Calculated properties

[RPBE] single Ir adatom on 3% biaxially tensile-strained Co(0001): shortest distance to an Co atom at the most stable adsorption site = 2.36 Å, Δz from the clean surface's topmost atom, at the most stable binding site = 1.78 Å, QTAIM (Bader) charge at the minimum-energy site = -0.49 e, Hirshfeld spin moment (absolute value) of the adsorbed atom at its global-minimum adsorption site = 1.46 μ_B, hcp−fcc hollow-site energy difference = -0.131 eV